| crystal | symmetry | theory | remark | ionization potential (IP) [eV] |
|---|---|---|---|---|
| (010)-oriented Mg2AlAsN4 surface | Pmn2_1, No. 31 | r2SCAN meta-GGA | - | 4.7 |
| (001)-oriented KTbGeS4 surface | P2_1, No. 4 | r2SCAN meta-GGA | 4f levels left out | 4.4 |
| (011)-oriented La3BiO7 surface | Cmcm, No. 63 | r2SCAN meta-GGA | - | 5.7 |
| (100)-oriented Bi2TeSe2 surface | Pnma, No. 62 | r2SCAN+rVV10 | - | 5.4 |